DFT results

Formula & Symmetry & Functional & Largest lasting moment of a d shell in the paramagnet [μB] & Largest instantaneous moment of a d shell [μB] \\
\hline
CuFeBi & #129 & PBEsol+DMFT & 2.005 & 2.415 \\